Compound & Theory & Interface energy per unit area [J/m^2] \\
\hline
LaS/β-Ga$_2$O$_3$(100) contact & r2SCAN & -2.36 \\
Ni$_2$In$_3$/4H-SiC(000$\bar{1}$) contact & r2SCAN & 1.62 \\
C$_{49}$-TiSi$_2$/Si(110) contact, with interfacial Al & r2SCAN & 1.20 \\
TiB/InAlAs$_2$(001) contact & r2SCAN & 1.11 \\